crystal & space group & case & method & remark & total spin moment m$_{s}$ of the cell [μ_B] & maximum local spin moment [μ_B] \\
\hline
hexagonal AgCuAl$_{2}$O$_{4}$ & P$\bar{6}$m2 & neutral vacant Ag site, 32 atoms/cell & DFT (r2SCAN) & doubtful & 0.077 & 0.084 \\
trigonal In$_{2}$Ga$_{2}$SSe$_{3}$ & P3m1 & substitutional Ge on the Ga site (site 2 of 2), 1 out of 8 & DFT (LDA) & doubtful: the moment doesn't fit the electron count, so bands are partly filled on this k-mesh & 0.557 & 0.107 \\
rhombohedral GaInAsSb & R3m & neutral vacant As site, 28 atoms/cell & DFT-PBE & doubtful & 0.135 & 0.013 \\
monoclinic Hf$_{2}$TiVO$_{8}$ & Pm & neutral vanadium antisite on the Hf site (site 2 of 2), 24 atoms/cell & DFT-PBE & - & 2.999 & 0.942 \\
GeO2 & P43212 & neutral Ge vacancy, 24-atom cell & rev-vdW-DF2 & - & 4 & 0.793 \\
orthorhombic Y$_{2}$ScInN$_{4}$ & Pmmm & substitutional Si on the N site (next to 2 In, 2 Sc and 2 Y), 1 out of 16 & DFT (LDA) & doubtful & 0.322 & 0.055 \\
tetragonal MgPb$_{2}$O$_{3}$ & P4mm & substitutional As on the O site (site 3 of 3), 8.33% As doping & rev-vdW-DF2 & doubtful: the moment doesn't fit the electron count, so bands are partly filled on this k-mesh & 0.875 & 0.236 \\
InF3 & R-3c & Zn substituting for In, 1 in 8 & DFT-PBEsol & - & 1 & 0.216 \\